Calculated properties

When aqueous-phase scission of the gallium–nitrogen bond in Ga(OH)F(H₂O)-NHGa(OH)₂(H₂O) (a molecular model for GaN) by HCl (with 3 extra waters treated explicitly, 1 mol L⁻¹ preassembled etchant, metal first coordinates the incoming group) is calculated with LC-ωPBE-D3(BJ)/SMD//B3LYP-D4 (remark: this method missed its lab check; the metal has fewer neighbors than in many solids, so may react far more easily than its film; the metal may hold too few waters; ωB97M-V's barriers on metals are below measured ones; forms with a further bridge, which can be much lower, were left out), the Δ‡G at 25 °C (greatest increase from the reactants or any preceding local minimum) is 62.0 kJ mol⁻¹ and the log10 of the reaction rate per bond in 1/s from the Eyring equation at 25 °C with the preassociated etchant complex at 1 M is 1.9.
When the aqueous cleavage of the Si-Si bond of Si(OH)3-SiH2PH2 (a cluster model of phosphorus-doped silicon) by HF (1 M etchant, 3 more waters treated explicitly, associative channel) is calculated with PBE0-D3(BJ)/SMD//B3LYP-D4 (remark: this method missed its lab check), the Δ‡G at 25 °C (greatest increase from the reactants or any preceding local minimum) is 72.6 kJ mol⁻¹ and the log₁₀(k_TST/s⁻¹) per bond (25 °C, [etchant] = 1 M) is 0.1.